DFT results

Q: What does r2SCAN give for CrFe (P4/nmm)?
A: The mean ε2 over 800–2500 nm (interband only, no Drude term) is 26.

Task: estimate the r²SCAN+rVV10 result for Rb6Ba4Cu12Se13 (Im-3).
Answer: hull distance 26 meV atom⁻¹, cohesive energy per atom 3.82 eV per atom and mass per unit volume 5.40 g/cc